YBiSe2F2 [Pm] was studied in DFT-LDA (remark: doubtful: it includes the strain energy of another functional's geometry), where its energy of mixing from BiSeF and YSeF in the P3m1 structure equals -3.345 meV/atom.